Simulation summary

transition-state theory on rev-vdW-DF2//r²SCAN+rVV10 run on amorphous SiO2 with 4.1 OH per nm², reaction O-H* + Hf(MeCp)2Me(OMe) → O-Hf(MeCp)2(OMe)* + CH4 (Hf(MeCp)2Me(OMe) = methoxo(methyl)bis(methylcyclopentadienyl)hafnium) at a full inhibitor layer of trimethoxy(propyl)silane (bound by Si(nPr)(OMe)3 + H* → SiC5H13O2* + CH4O; 2.8 per nm²), less one molecule per cell,, 1.45 nm² cell, gas at 10 Pa (remark: not checked against measurements; a spectator ligand has slipped on or left its metal; an unconfirmed saddle; one patch of a glass that a learned potential made; the separated products may be too high; the slab has a lower form; with estimated vibrations) finished: log₁₀ of the net reaction rate per surface site (s⁻¹) at 150 °C, side reactions ignored = -7.8, log₁₀ of the net reaction rate per surface site (s⁻¹) at 250 °C, side reactions ignored = -6.9, log₁₀ of the net reaction rate per surface site (s⁻¹) at 350 °C, side reactions ignored = -6.2
transition-state theory on rev-vdW-DF2//r²SCAN+rVV10 run on amorphous Al2O3 film surface with an areal OH density of 7.2/nm², reaction O-H* + MoOCl4 → O-MoOCl3* + HCl at a full inhibitor layer of aniline (bound by aniline + OH* → C6H6N* + H2O; 4.5 per nm²), 1.11 nm² cell, gas at 10 Pa (remark: not checked against measurements; from a constrained structure, not a true saddle; one patch of a glass that a learned potential made; the adsorbed precursor is ionized, so this holds only at about one per cell; the slab has a lower form; with estimated vibrations) finished: log₁₀ of the net reaction rate per surface site (s⁻¹) at 250 °C, side reactions ignored = -27.3, log₁₀ of the net reaction rate per surface site (s⁻¹) at 400 °C, side reactions ignored = -21.3, log₁₀ of the net reaction rate per surface site (s⁻¹) at 550 °C, side reactions ignored = -17.5
transition-state theory on ωB97M-V//r²SCAN+rVV10 run on amorphous Si3N4 with 4.3×10¹⁴ cm⁻² NH2 and 4.3×10¹⁴ cm⁻² NH, reaction Ru(chd)(CO)3 → Ru(chd)(CO)2* + CO (Ru(chd)(CO)3 = tricarbonyl(1,3-cyclohexadiene)ruthenium) at a full inhibitor layer of acetylacetone (enol) (bound by Hacac + NH2* → C5H7O2* + NH3; 3.4 per nm²), less one molecule per cell,, 1.16 nm² cell, gas at 10 Pa (remark: not checked against measurements; a lower path may exist; from a constrained structure, not a true saddle; its edge-sharing tetrahedra may be unusually reactive; one patch of a glass that a learned potential made; the slab has a lower form; with estimated vibrations) finished: log₁₀ of the net reaction rate per surface site (s⁻¹) at 150 °C, side reactions ignored = -16.5, log₁₀ of the net reaction rate per surface site (s⁻¹) at 250 °C, side reactions ignored = -13.5, log₁₀ of the net reaction rate per surface site (s⁻¹) at 350 °C, side reactions ignored = -11.4
transition-state theory on rev-vdW-DF2//r²SCAN+rVV10 run on Ru(0001) (clean surface), reaction PhSH → S* + C6H5* + H* (in which further bonds part too; PhSH = benzenethiol), 1.01 nm² cell, gas at 10 Pa (remark: this method missed its lab check on sticking probabilities; other bonds change too; with estimated vibrations) finished: log₁₀ of the net reaction rate per surface site (s⁻¹) at 150 °C, side reactions ignored = 4.4, log₁₀ of the net reaction rate per surface site (s⁻¹) at 250 °C, side reactions ignored = 4.3, log₁₀ of the net reaction rate per surface site (s⁻¹) at 350 °C, side reactions ignored = 4.3, log₁₀ of the net reaction rate per surface site (s⁻¹) at 450 °C, side reactions ignored = 4.3